Relaxed structures from a DFT study of the reaction O-H* + AlMe2Cl → O-AlMeCl* + CH4 (first ligand exchange) on amorphous HfO2 with 6.7 OH per nm²

They can include metastable forms, forms that only their symmetry keeps from distorting, and reference structures, such as a clean host or a free molecule. Many lattices were held, and may come from another functional. Learned potentials proposed many of the starting structures, and made any amorphous part.

A slab (1 Al, 1 C, 1 Cl, 16 H, 28 Hf and 63 O atoms), relaxed in r2SCAN+rVV10 with the first 49 atoms held:
110
Lattice="11.0452 0 0 -0.3012 10.8186 0 0 0 30" pbc="T T F"
H 3.936 6.808 6
O 4.147 7.473 6.655
H 0.503 1.544 7.021
H 2.618 3.776 7.005
O 1.034 0.885 7.479
O 1.971 3.436 7.627
H 6.892 8.544 7.691
O 1.544 9.102 7.87
O 9.528 8.735 8.066
Hf 3.057 7.979 8.209
H 4.377 10.627 8.22
O 2.018 6.307 8.3
O 4.565 9.685 8.312
O 6.901 8.257 8.61
Hf -0.088 9.996 8.559
O 10.165 4.413 8.75
Hf 2.333 1.742 8.914
O 4.261 1.958 8.916
Hf 1.026 4.792 8.981
H 6.879 6.044 8.958
O 9.872 0.572 9.287
O 6.962 5.309 9.578
O 7.571 2.533 9.751
Hf 8.725 8.243 9.782
O 1.72 0.124 9.932
Hf 5.617 9.168 10.042
O 1.548 3.061 10.13
Hf 8.717 4.309 10.109
O 3.958 7.954 10.117
Hf 5.618 2.347 10.356
O 9.403 6.454 10.389
O 10.53 9.066 10.431
O 5.564 0.263 10.567
Hf 8.797 1.012 10.78
O 7.66 9.826 10.836
O 0.983 5.385 10.872
O 5.046 4.194 10.951
O 6.887 7.56 10.973
O 9.74 2.813 11.216
Hf 6.206 5.764 11.69
O 1.466 8.172 11.661
Hf 0.733 10.249 11.7
Hf -0.152 6.857 11.828
Hf 0.517 3.438 11.92
O 7.726 4.499 11.956
O 4.279 2.079 12.061
O 6.846 1.814 12.203
Hf 3.387 7.977 12.179
O 5.192 9.052 12.168
O 9.959 0.176 12.262
O 0.988 1.485 12.344
O 4.185 6.124 12.344
O 2.788 10.189 12.549
Hf 5.157 0.3 12.635
O 10.285 5.042 12.584
Hf 7.384 8.691 12.746
Hf 4.04 3.971 12.821
O 9.405 8.107 12.82
O 2.074 3.973 13.141
O 6.789 6.866 13.443
O 6.715 10.458 13.482
Hf 7.477 3.141 13.582
O 5.811 4.326 13.606
O 0.442 9.918 13.728
O 0.404 6.864 13.909
Hf 10.782 1.07 13.989
O -0.059 3.166 14.198
O 3.011 8.124 14.245
O 8.858 1.755 14.3
O 4.47 0.065 14.532
Hf 10.274 5.156 14.569
O 8.3 4.742 14.801
Hf 10.173 8.614 14.759
Hf 2.25 10.092 14.759
O 3.878 2.818 14.936
H 5.688 5.092 14.865
O 7.879 8.716 14.913
O 6.524 1.883 14.984
O 1.545 1.237 15.068
Hf 1.885 3.336 15.117
O 3.224 5.244 15.051
Hf 7.875 0.162 15.152
Hf 7.51 6.626 15.326
Hf 1.937 6.806 15.374
O 9.587 10.513 15.375
O 9.531 6.842 15.628
O 0.774 5.034 15.821
O 5.808 5.543 15.782
O 0.986 8.646 15.846
Hf 4.868 1.42 15.984
O 6.517 0.1 16.743
O 3.085 10.804 16.672
Hf 4.205 4.854 16.891
O 2.476 3.558 17.18
O 2.867 6.535 17.227
H 5.97 10.148 17.292
O 5.089 2.947 17.426
O 7.312 7.086 17.413
H 2.825 0.023 17.453
H 1.76 4.026 17.628
H 8.156 7.43 17.73
H 3.146 7.18 17.893
H 5.68 3.031 18.179
O 5.094 5.581 18.445
Cl 4.884 8.721 18.625
Al 6.132 6.9 18.822
C 7.202 6.911 20.448
H 7.894 6.062 20.502
H 7.8 7.824 20.559
H 6.563 6.855 21.336

A slab (1 Al, 1 C, 1 Cl, 16 H, 28 Hf and 63 O atoms), relaxed in r2SCAN+rVV10 with the first 49 atoms held:
110
Lattice="11.0452 0 0 -0.3012 10.8186 0 0 0 30" pbc="T T F"
H 3.936 6.808 6
O 4.147 7.473 6.655
H 0.503 1.544 7.021
H 2.618 3.776 7.005
O 1.034 0.885 7.479
O 1.971 3.436 7.627
H 6.892 8.544 7.691
O 1.544 9.102 7.87
O 9.528 8.735 8.066
Hf 3.057 7.979 8.209
H 4.377 10.627 8.22
O 2.018 6.307 8.3
O 4.565 9.685 8.312
O 6.901 8.257 8.61
Hf -0.088 9.996 8.559
O 10.165 4.413 8.75
Hf 2.333 1.742 8.914
O 4.261 1.958 8.916
Hf 1.026 4.792 8.981
H 6.879 6.044 8.958
O 9.872 0.572 9.287
O 6.962 5.309 9.578
O 7.571 2.533 9.751
Hf 8.725 8.243 9.782
O 1.72 0.124 9.932
Hf 5.617 9.168 10.042
O 1.548 3.061 10.13
Hf 8.717 4.309 10.109
O 3.958 7.954 10.117
Hf 5.618 2.347 10.356
O 9.403 6.454 10.389
O 10.53 9.066 10.431
O 5.564 0.263 10.567
Hf 8.797 1.012 10.78
O 7.66 9.826 10.836
O 0.983 5.385 10.872
O 5.046 4.194 10.951
O 6.887 7.56 10.973
O 9.74 2.813 11.216
Hf 6.206 5.764 11.69
O 1.466 8.172 11.661
Hf 0.733 10.249 11.7
Hf -0.152 6.857 11.828
Hf 0.517 3.438 11.92
O 7.726 4.499 11.956
O 4.279 2.079 12.061
O 6.846 1.814 12.203
Hf 3.387 7.977 12.179
O 5.192 9.052 12.168
O 9.96 0.161 12.26
O 0.979 1.473 12.337
O 4.166 6.11 12.321
Hf 5.163 0.303 12.63
O 10.296 5.034 12.586
O 2.798 10.17 12.553
Hf 4.018 4.009 12.753
O 9.408 8.091 12.8
Hf 7.372 8.678 12.757
O 2.084 3.846 13.16
O 6.732 6.877 13.465
O 6.678 10.447 13.511
Hf 7.483 3.125 13.613
O 5.772 4.243 13.59
O 0.452 9.907 13.73
O 0.414 6.863 13.898
Hf 10.785 1.056 13.985
O -0.078 3.149 14.226
O 3.037 8.118 14.245
O 8.853 1.711 14.264
O 4.407 0.223 14.512
Hf 10.242 5.149 14.571
Hf 10.162 8.595 14.747
O 8.295 4.691 14.815
H 5.768 4.929 14.837
Hf 2.257 10.095 14.75
O 7.933 8.748 14.856
O 3.2 5.192 14.959
O 1.571 1.228 15.064
O 6.563 1.871 15.093
Hf 7.908 0.123 15.159
Hf 1.85 3.317 15.157
O 3.897 2.892 15.325
Hf 7.477 6.675 15.418
Hf 1.934 6.814 15.363
O 9.623 10.513 15.389
O 9.52 6.83 15.598
O 0.768 5.049 15.811
O 5.845 5.357 15.773
O 1.008 8.616 15.848
Hf 4.931 1.335 16.103
Hf 4.187 4.67 16.692
O 3.15 10.672 16.678
O 6.246 10.792 16.761
O 3.023 6.449 17.137
O 2.371 3.625 17.242
O 6.989 7.319 17.176
H 6.054 9.972 17.247
H 2.754 10.44 17.524
O 5.085 2.867 17.585
H 1.696 4.202 17.622
H 3.321 7.089 17.807
H 5.829 2.995 18.179
O 5.183 5.496 18.459
Al 6.2 7.021 18.67
Cl 4.653 8.604 18.867
H 4.956 5.099 19.307
H 7.872 5.944 20.307
C 7.213 6.82 20.324
H 7.853 7.691 20.503
H 6.568 6.724 21.205

A slab (1 Al, 1 C, 1 Cl, 16 H, 28 Hf and 63 O atoms), relaxed in r2SCAN+rVV10 with the first 49 atoms held:
110
Lattice="11.0452 0 0 -0.3012 10.8186 0 0 0 30" pbc="T T F"
H 3.936 6.808 6
O 4.146 7.474 6.655
H 0.503 1.544 7.021
H 2.618 3.776 7.006
O 1.034 0.885 7.479
O 1.971 3.436 7.627
H 6.892 8.544 7.691
O 1.544 9.102 7.87
O 9.528 8.735 8.066
Hf 3.057 7.979 8.209
H 4.377 10.627 8.22
O 2.018 6.307 8.3
O 4.565 9.685 8.312
O 6.901 8.256 8.61
Hf -0.088 9.996 8.558
O 10.165 4.413 8.75
Hf 2.333 1.742 8.914
O 4.261 1.958 8.916
Hf 1.026 4.792 8.981
H 6.879 6.044 8.958
O 9.872 0.572 9.287
O 6.962 5.309 9.578
O 7.57 2.533 9.751
Hf 8.725 8.243 9.782
O 1.72 0.124 9.932
Hf 5.617 9.168 10.042
O 1.548 3.061 10.13
Hf 8.717 4.309 10.109
O 3.958 7.954 10.117
Hf 5.618 2.347 10.356
O 9.403 6.454 10.39
O 10.53 9.066 10.431
O 5.564 0.263 10.567
Hf 8.797 1.012 10.78
O 7.66 9.826 10.836
O 0.983 5.385 10.872
O 5.046 4.194 10.951
O 6.887 7.56 10.973
O 9.74 2.813 11.216
Hf 6.206 5.764 11.69
O 1.466 8.172 11.661
Hf 0.732 10.249 11.7
Hf -0.152 6.857 11.828
Hf 0.517 3.438 11.92
O 7.726 4.499 11.956
O 4.279 2.08 12.061
O 6.846 1.814 12.203
Hf 3.387 7.977 12.179
O 5.192 9.052 12.168
O 9.959 0.176 12.262
O 0.988 1.485 12.345
O 4.185 6.124 12.345
O 2.788 10.189 12.548
Hf 5.156 0.301 12.635
O 10.285 5.042 12.583
Hf 7.384 8.691 12.746
Hf 4.039 3.972 12.82
O 9.405 8.106 12.82
O 2.074 3.972 13.142
O 6.788 6.865 13.442
O 6.714 10.458 13.482
Hf 7.476 3.141 13.582
O 5.81 4.325 13.607
O 0.442 9.918 13.728
O 0.404 6.863 13.908
Hf 10.782 1.07 13.989
O -0.059 3.166 14.199
O 3.011 8.124 14.244
O 8.858 1.756 14.301
O 4.47 0.064 14.532
Hf 10.274 5.155 14.569
O 8.3 4.741 14.801
Hf 10.173 8.614 14.759
Hf 2.249 10.091 14.76
O 3.877 2.816 14.939
H 5.686 5.093 14.866
O 7.879 8.715 14.913
O 6.523 1.883 14.985
O 1.544 1.237 15.071
Hf 1.886 3.335 15.119
O 3.224 5.244 15.053
Hf 7.875 0.162 15.152
Hf 7.511 6.625 15.325
Hf 1.938 6.805 15.374
O 9.587 10.513 15.374
O 9.531 6.841 15.628
O 0.774 5.035 15.822
O 5.807 5.544 15.783
O 0.984 8.645 15.845
Hf 4.869 1.418 15.985
O 6.518 0.1 16.744
O 3.087 10.799 16.672
Hf 4.206 4.855 16.895
O 2.474 3.564 17.182
O 2.871 6.54 17.227
H 5.974 10.15 17.296
O 5.085 2.945 17.428
O 7.315 7.085 17.414
H 2.831 0.014 17.456
H 1.757 4.039 17.622
H 8.161 7.429 17.726
H 3.149 7.184 17.893
H 5.673 3.024 18.186
O 5.094 5.582 18.448
Cl 4.902 8.725 18.647
Al 6.14 6.895 18.827
H 7.877 6.014 20.504
C 7.212 6.884 20.451
H 7.84 7.776 20.553
H 6.577 6.85 21.342

A slab (1 Al, 1 C, 1 Cl, 16 H, 28 Hf and 63 O atoms), relaxed in r2SCAN+rVV10 with the first 49 atoms held:
110
Lattice="11.0452 0 0 -0.3012 10.8186 0 0 0 30" pbc="T T F"
H 3.936 6.808 6
O 4.146 7.474 6.655
H 0.503 1.544 7.021
H 2.618 3.776 7.006
O 1.034 0.885 7.479
O 1.971 3.436 7.627
H 6.892 8.544 7.691
O 1.544 9.102 7.87
O 9.528 8.735 8.066
Hf 3.057 7.979 8.209
H 4.377 10.627 8.22
O 2.018 6.307 8.3
O 4.565 9.685 8.312
O 6.901 8.256 8.61
Hf -0.088 9.996 8.558
O 10.165 4.413 8.75
Hf 2.333 1.742 8.914
O 4.261 1.958 8.916
Hf 1.026 4.792 8.981
H 6.879 6.044 8.958
O 9.872 0.572 9.287
O 6.962 5.309 9.578
O 7.57 2.533 9.751
Hf 8.725 8.243 9.782
O 1.72 0.124 9.932
Hf 5.617 9.168 10.042
O 1.548 3.061 10.13
Hf 8.717 4.309 10.109
O 3.958 7.954 10.117
Hf 5.618 2.347 10.356
O 9.403 6.454 10.39
O 10.53 9.066 10.431
O 5.564 0.263 10.567
Hf 8.797 1.012 10.78
O 7.66 9.826 10.836
O 0.983 5.385 10.872
O 5.046 4.194 10.951
O 6.887 7.56 10.973
O 9.74 2.813 11.216
Hf 6.206 5.764 11.69
O 1.466 8.172 11.661
Hf 0.732 10.249 11.7
Hf -0.152 6.857 11.828
Hf 0.517 3.438 11.92
O 7.726 4.499 11.956
O 4.279 2.08 12.061
O 6.846 1.814 12.203
Hf 3.387 7.977 12.179
O 5.192 9.052 12.168
O 9.956 0.161 12.261
O 0.978 1.471 12.335
O 4.176 6.116 12.322
Hf 5.157 0.303 12.632
O 10.293 5.036 12.582
O 2.798 10.178 12.554
Hf 4.024 4.008 12.78
O 9.403 8.096 12.809
Hf 7.379 8.681 12.752
O 2.082 3.852 13.141
O 6.757 6.871 13.456
O 6.695 10.45 13.495
Hf 7.49 3.131 13.594
O 5.795 4.271 13.589
O 0.453 9.911 13.727
O 0.402 6.869 13.906
Hf 10.785 1.056 13.98
O -0.079 3.153 14.209
O 8.859 1.727 14.268
O 3.034 8.124 14.251
O 4.439 0.171 14.528
Hf 10.264 5.161 14.568
O 8.3 4.72 14.801
H 5.773 4.98 14.808
Hf 10.179 8.596 14.752
Hf 2.262 10.085 14.751
O 3.215 5.212 14.899
O 7.907 8.73 14.891
Hf 7.902 0.142 15.145
O 1.563 1.228 15.063
O 6.559 1.875 15.058
Hf 1.846 3.307 15.134
O 3.909 2.897 15.195
Hf 7.499 6.646 15.374
Hf 1.957 6.805 15.408
O 9.611 10.51 15.378
O 9.522 6.835 15.624
O 5.84 5.432 15.742
O 0.783 5.037 15.796
O 0.998 8.63 15.843
Hf 4.915 1.387 16.068
Hf 4.168 4.72 16.652
O 3.134 10.726 16.685
O 6.549 0.006 16.757
O 2.976 6.448 17.14
O 2.418 3.564 17.179
H 6.072 9.994 17.217
O 7.018 7.17 17.284
O 5.105 2.931 17.502
H 2.615 10.674 17.493
H 1.792 4.066 17.72
H 7.667 7.617 17.836
H 5.861 6.172 18.108
H 5.583 3.057 18.326
H 4.431 9.156 18.27
O 5.041 5.677 18.377
Al 3.65 6.791 18.76
C 4.147 8.622 19.184
H 3.329 9.185 19.646
H 4.993 8.667 19.879
Cl 2.387 5.713 20.119
